[r2SCAN on HSE06 geometries] monoclinic HfO2 [#14], defect pair of Si incorporated on the Hf sublattice and Ta incorporated on the Hf sublattice (SiHf–TaHf), charge 0, spin 1/2, about C1 symmetry, nucleus: O with 1 Si at 1.70 Å and 2 Hf at 2.13 Å, 1.7 Å from the atom with the most spin (remark: in a test radical the isotropic part was over 25% off the all-electron value): ¹⁷O hyperfine coupling (A_xx + A_yy + A_zz)/3 = -29.6 MHz, ¹⁷O dipolar hyperfine coupling T (A∥ = a_iso + 2T) = -7.23 MHz